First-principles data

Within r²SCAN+rVV10, the etch step (*O)3SiF + COF2(g) → (*O)2SiF2 + *OCOF (COF2 breaking the Si-O back bond) on α-cristobalite SiO2(101) with 4.9 single silanols per nm² (1.63 nm² cell) (remark: charges from the smooth valence density) is found to have a sum of the Bader charges of the atoms from the gas phase at the TS of -0.31 e and a net charge of the gas-derived atoms from Bader analysis of the adsorbed product state of -0.28 e.
the oxidative addition reaction CuCl + N2H4 → Cu(NH2)2Cl in the gas phase was studied in ωB97X-D3(BJ) (remark: spin-contaminated), where its Hirshfeld atomic charge q(Cu) in the product equals 0.50 e.
the gas-phase dissociation Hf(NCO)2 → Hf(NCO) + NCO was studied in ωB97M-V//ωB97X-D3(BJ) (remark: not checked against measurements), where its BDE(0 K) equals 5.33 eV.
Within PBEsol in Quantum ESPRESSO on r²SCAN+rVV10 geometries, a shorted capacitor of polar (Pca21) ZrO2 (001) between Co-ended CoSi2(001) electrodes (8 cation planes thick, fluorite-type CoSi2 strained to fit the film, abrupt single-domain model, polarization counted from cubic fluorite) (remark: the same calculation in HSE06 missed its lab check) is found to have an EC − EF at the interface that the polarisation points away from of 1.25 eV, an electron barrier Φe at the interface with positive bound polarization charge of 2.27 eV, a hole Schottky barrier height with polarization pointing away from the interface of 2.62 eV and a hole barrier height for polarization directed toward the interface of 1.60 eV.
Within ωB97M-V/SMD//B3LYP-D4, the aqueous cleavage of the Ge-O bond of Ge(GeH3)3-OH (a cluster model of germanium) by HCl (3 further explicit waters, etchant at 1 mol/L, its parts already together, direct path with no adduct) (remark: this method missed its lab check; the change with temperature is unreliable) is found to have a largest free energy barrier at 80 °C measured from the reactants or any preceding on- or off-pathway minimum of 38.8 kJ mol⁻¹ and a log10 of the reaction rate per bond in 1/s from the Eyring equation at 80 °C with the preassociated etchant complex at 1 M of 7.1.
Within B2GP-PLYP-D3(BJ)//ωB97X-D3(BJ), gaseous HfI3⁻ (singlet, anion of: hafnium triiodide) (remark: a ground state's spin is unsure) is found to have a singlet-to-triplet electronic energy change of 0.09 eV.
the aqueous oxidation of the Si-Ge bond of Si(OSiH3)3-GeH3 (a cluster model of SiGe under its native oxide) by H2O2 (3 further explicit waters, etchant at 1 mol/L, multistep oxidation) was studied in r²SCAN-D4/SMD//B3LYP-D4 (remark: this method missed its lab check; the change with temperature is unreliable; ωB97M-V's barriers for Ge and SiGe are far above those from measured etch rates), where its log10 of the reaction rate per bond in 1/s from the Eyring equation at 80 °C with 1 M etchant equals -1.8.
the gas-phase reaction WBr5 → WBr4 + Br was studied in RPBE//PBE0-D3(BJ) (remark: not checked against measurements; spin-orbit coupling is treated only roughly), where its ΔH_298K of reaction equals 185.7 kJ mol⁻¹.